Calculated properties

Crystal	Symmetry	System	Method	Remark	Result
third transition structure in water-induced Si-N bond breaking of the SiF3-NHSi(NH2)3 model cluster of silicon nitride, in aqueous solution	-	3 further explicit waters, in pure water, associative path; at this point: H transfer	B3LYP-D4/C-PCM	-	d(Si–N) for the bond to the leaving group 1.788 angstrom; magnitude of the unstable-mode frequency 844 1/cm
Ru	P63/mmc	randomly placed Ag atoms on Ru sites, 3.1 per 100 lattice sites, atoms at rest, averaged over directions	LDA + Kubo-Greenwood on PBEsol geometries	-	electrical resistivity in the T → 0 limit 12.0 μΩ·cm; ρ_res/c (c = defect concentration) 3.8 μΩ cm per % of sites
clean Mo(110)	-	C atom (in C5H5; bonded to H and 2 C, and to Mo of the surface) of the adsorbed product of the step CoCp2 → Co(C5H5)* + C5H5*, coverage 0.89 per nm²	RPBE ΔSCF on r2SCAN+rVV10 geometries	its lab check passed, but had no case like this; the product may have lower forms	C 1s binding energy (referenced to the Fermi level, calibrated to one measured line) 284.07 eV
amorphous Ga-Zn mixed oxide with a molar Ga-to-Zn ratio of 1:2	-	Zn atom (neighbours O at 1.89, 1.90 and 1.95 Å; nearest metal Zn at 2.83 Å; 2.84 Å from the defect) at an O vacancy (charge +2; the missing O was bonded to 4 Zn; nearest metals Zn at 2.2 Å, Zn at 2.6 Å, Zn at 2.8 Å, Ga at 3.1 Å and Zn at 3.3 Å)	DFT-r2SCAN	not checked against measurements; a learned potential made the glass; includes a lasting rearrangement of the glass; without the cell's charged background, about 0.2 eV higher per unit of positive charge; with the core hole its sign may differ	initial-state chemical shift of the Zn 1s binding energy from its mean in the defect-free film 0.26 eV; initial-state contribution to the Zn 1s binding energy shift, referenced to the same atom with no defect present 0.40 eV
reaction cyclo[CH(Si)CHCHCHCH]* → (Cp)* + Si* on Co/Si-terminated CoSi2(110)	-	-	optB88-vdW//rev-vdW-DF2	the same calculation in rev-vdW-DF2 missed its lab check	reaction barrier measured from the adsorbed reactant 0.63 eV
rutile SnO2(110), hydroxylated with 4.7 terminal OH/nm² and 4.7 bridging OH/nm²	-	reaction O-H* + SnMe4 → O-SnMe3* + CH4 (first ligand exchange), 1.29 nm² cell	HSE06-D3(BJ)//r2SCAN+rVV10	r2SCAN+rVV10 missed its lab check on barriers; sensitive to the slab's thickness	transition-state energy relative to the adsorbed state 1.25 eV; transition-state energy relative to the separated reactants 0.70 eV; reverse reaction barrier relative to the adsorbed product state 2.06 eV; ΔE‡_overall, largest rise from any state to a subsequent one, desorption step included 1.25 eV
the reaction Si2Cl6* → SiCl2SiCl3* + Cl* on Ni/Si-terminated NiSi(111) precovered with 5.2 Cl per nm²	-	1.16 nm² cell	RPBE//rev-vdW-DF2	the barrier may be too high, as the path starts above the reactants' lowest state; the layer rearranges into a higher form than its reference, and a lower one may exist; the search may have missed a lower arrangement of the layer; the reactant is unbound in this method, so this means little	reaction barrier measured from the adsorbed reactant 2.58 eV
amorphous indium gallium zinc oxide with an atomic ratio of In:Ga:Zn = 5:1:3	-	O atom (bonded to 2 In and 2 Zn; 2.52 Å from the defect) at interstitial H (charge +1; as a hydroxyl; nearest metals In at 2.5 Å, In at 2.6 Å, Zn at 2.6 Å, In at 2.7 Å and Zn at 2.7 Å)	DFT-r2SCAN	such values missed their lab check; a learned potential made the glass	NQCC C_Q for ¹⁷O -2.10 MHz; η_Q 0.80
RuSi	Pm-3m, No. 221	under a constant hydrostatic pressure of 8 GPa, in tension along [111], other stresses relaxed, stress and strain counted from the hydrostatic state	RPBE	not checked against measurements; in r2SCAN an instability sets in before the peak	ideal strength in tension (first peak of the true stress vs. strain curve) 22.4 GPa; ε_eng at peak tensile stress 27.5 %
cobalt cluster (3 atoms) on SiO2 (α-cristobalite, (101) surface, 4.9 NH2 per nm²)	-	unreacted with the surface	DFT-PBEsol	the same calculation in r2SCAN+rVV10 missed its lab check; may include a change of the surface itself; the surface is metastable, as it has a lower form; the flat form isn't level	energy of the non-flat (heaped or upright) geometry referenced to the flat-lying geometry -0.14 eV
hydrogen at an interstitial site near the junction of orthorhombic-phase Hf0.5Zr0.5O2(100) and amorphous Al2O3	-	1.4 Å into the orthorhombic Hf0.5Zr0.5O2 from interface 1, bonded to 1 O + 1 Zr at charge +1, bonded to 2 Hf + 1 Zr at charge -2	TASK	one site in one model; the H stays a proton, with its electrons on the stack's own atoms; the same calculation in HSE06 missed its lab check	effective U for charge state 0 -3.24 eV; effective U for charge state -1 4.02 eV
reaction Si2H6* + F* → SiH3SiH2* + HF* on Si-terminated MnP-type RhSi(011) (axes b < a < c) precovered with 10.1 F per nm²	-	1.58 nm² cell	harmonic transition-state theory on RPBE//rev-vdW-DF2	the surface itself rearranges; an adsorbed state may be short-lived; the layer has a lower arrangement that the search missed; the barrier may be too high, as the path starts above the reactants' lowest state; the layer rearranges into a lower form than its reference; may include a further rebuilding of the surface; a lower path, on which other bonds change too, may exist	log10 of the forward reaction rate per site in s⁻¹ at unit coverages and 200 °C -18.0; log10 of the forward reaction rate per site in s⁻¹ at unit coverages and 300 °C -12.5; log10 of the forward reaction rate per site in s⁻¹ at unit coverages and 400 °C -8.6
Si(100)-(2×1), with one Cl on each dimer atom	-	etch step (*Si)2(*SiCl)SiCl + H(g) → (*Si)(*SiCl)SiHCl + *Si• (H• breaking the Si-Si back bond), 1.18 nm² cell	rev-vdW-DF2//r2SCAN+rVV10	not checked against measurements	ΔE_ads before reaction (negative if bound) -0.07 eV; energy of reaction, separated reactants to product -0.98 eV
Si2CN4	Aea2, No. 41	Sb on the C site	DFT-HSE06	this method missed its lab check on levels	free-to-bound emission linewidth at room temperature (electron capture in charge state 0) 0.61 eV
an O vacancy near the interface of nitrided SiO2 on Si(110)	-	0.6 Å into the amorphous SiO2 from interface 1, at a site bonded to 2 Si	HISS	one site in one model; shallow levels aren't counted	thermodynamically stable charge state across the entire band gap of Si 0.00 e
TeO2 in non-crystalline form	-	reaction Te-O + NH3 → Te-NH2 + H-O of one molecule with one Te-O bond, at one 1.84 Å bond picked for a low transition state, with the attacked Te bonded to 4 O, and the leaving O to 1 Te	rev-vdW-DF2 on r2SCAN+rVV10 geometries	the same calculation in r2SCAN+rVV10 missed its lab check on reaction energies; a learned potential made the glass; the attacked bond doesn't fully break	reaction energy ΔE referenced to the isolated molecule and the bare glass, negative if favorable 0.58 eV
amorphous In2O3 with one O atom replaced by F	-	at an O site originally bonded to In at 2.10 Å, In at 2.18 Å, In at 2.21 Å, In at 2.22 Å, Fermi level at the conduction band minimum, against ½F2 and ½O2	DFT-r2SCAN	a learned potential made the glass; not checked against measurements; one site in one model	formation energy in charge state +1 -1.83 eV
the gas-phase insertion TaH3Cp2 + SiCl2 → TaH2(SiHCl2)Cp2	-	-	PW6B95-D3(BJ)//ωB97X-D3(BJ)	the same calculation in ωB97M-V missed its lab check on transition metals' reaction enthalpies	298 K reaction enthalpy -228.1 kJ/mol
cleavage of the Al–EtCp bond in adsorbed Al(N(CH3)2)2(EtCp) to give Al(N(CH3)2)2* + EtCp* on RuAl(100), Al-terminated	-	-	harmonic transition-state theory on optB88-vdW//rev-vdW-DF2	the same calculation in rev-vdW-DF2 missed its lab check on barriers; an adsorbate's ring lies on the surface, and has nearly left its metal	log₁₀ of the forward rate constant k_f (s⁻¹) at 200 °C 8.2; log₁₀ of the forward rate constant k_f (s⁻¹) at 300 °C 9.2; log₁₀ of the forward rate constant k_f (s⁻¹) at 400 °C 10.0
gaseous [AlF3]2	-	name: aluminium trifluoride dimer	G0W0@ωB97X-D3(BJ)//ωB97X-D3(BJ)	not checked against measurements	binding energy of occupied level 2, counted from the highest, with levels of like energy grouped 16.2 eV; binding energy of occupied level 3, counted from the highest, with levels of like energy grouped 16.9 eV; binding energy of occupied level 4, counted from the highest, with levels of like energy grouped 17.7 eV; binding energy of occupied level 5, counted from the highest, with levels of like energy grouped 18.0 eV; binding energy of occupied level 6, counted from the highest, with levels of like energy grouped 19.0 eV; binding energy of occupied level 7, counted from the highest, with levels of like energy grouped 19.8 eV
Si0.5Ge0.5(100)-(2×1) surface, each dimer atom capped by one Cl	-	etch step (*Ge)(*Si)GeCl2 + Cl(g) → (*Si)GeCl3 + *Ge• (Cl• breaking the Ge-Ge back bond; once the site has reacted with 1 Cl2), at a site where one Ge atom starts bonded to Cl at 2.18, Cl at 2.27, Si at 2.44, Ge at 2.53 Å, 1.22 nm² cell	HSE06-D3(BJ)//r2SCAN+rVV10 with a ωB97M-V cluster correction	not checked against measurements; includes the strain of a crowded layer; one random arrangement of the alloy; without the halogen atom's spin-orbit coupling	ΔE_ads before reaction (negative if bound) -0.22 eV; energy of reaction, separated reactants to product -2.06 eV
gas-phase abstraction Ti(N(CH3)2)3Cp + CH3 → Ti(CH3NCH2)(N(CH3)2)2Cp + CH4	-	-	ωB97X-D3(BJ)	-	q_Hirshfeld(Ti) in product 1 0.32 e; length of the newly formed C–H bond in the second product 1.10 angstrom; C–H Mayer bond order in the second product (new bond) 1.00; Hirshfeld charge of the carbon atom in the second product -0.17 e
monoclinic HfO2	P21/c, No. 14	missing O atom complexed with La on the Hf site, charge -1, on the O site with 3 Hf at 2.04 to 2.14 Å, atom: O with 2 Hf at 1.98 to 2.08 Å and 1 La at 2.24 Å, 2.2 Å from the defect	r2SCAN ΔSCF	such values missed their lab check	O 1s XPS chemical shift vs. the equivalent site in the defect-free crystal -0.61 eV; O 1s XPS chemical shift vs. the mean of all oxygen sites in the defect-free crystal -0.85 eV; initial-state term of ΔE_B(O 1s) (defective minus perfect crystal, same site) -0.58 eV; core-hole screening component of the oxygen 1s XPS chemical shift vs. the same crystallographic site in the defect-free crystal -0.03 eV
rutile TiO2	P42/mnm	Ta on Ti's site, charge +1, atom: O with 1 Ta at 1.97 Å and 2 Ti at 2.00 Å, 2.0 Å from the defect	HSE06 ΔSCF on r2SCAN geometries	such values missed their lab check	O 1s core-level shift relative to the perfect crystal 0.26 eV